Ca6Si2O (space group P21/c), Hf substituting for Ca (site 1 of 3), 1 in 24 | r2SCAN+D3(BJ)-ATM (remark: doubtful: it includes the strain energy of another functional's geometry) | substitutional energy 1.9 eV